First-principles data

1. OH-terminated amorphous HfO2 (6.7 OH nm⁻²), reaction O-H* + Hf(OiPr)4 → O-Hf(OiPr)3* + iPrOH (Hf(OiPr)4 = tetraisopropoxohafnium), 10 Pa gas pressure, 2.39 nm² cell: transition-state theory on ωB97M-V//r2SCAN+rVV10 (remark: not checked against measurements; one patch of a glass that a learned potential made) Arrhenius activation energy for desorption of the gaseous product at 250 °C 0.83 eV, log10 k_des (k_des in s⁻¹) for the gaseous product at 250 °C 9.4